DFT results

Compound & Space group & Case & Method & Remark & Isotropic ¹¹⁹Sn hyperfine coupling constant A_iso [MHz] & ¹¹⁹Sn dipolar hyperfine coupling T (A∥ = a_iso + 2T) [MHz] \\
\hline
rutile stannic oxide & P42/mnm, tetragonal & Zn_Sn–Ta_Sn complex, charge 0, spin 1/2, about Cs symmetry, nucleus: Sn with 6 O at 2.03 to 2.09 Å, 4.82 Å from the atom with the most spin, mean of 2 alike & r2SCAN on HSE06 geometries & the isotropic part lacks core polarization & 28.6 & -0.72 \\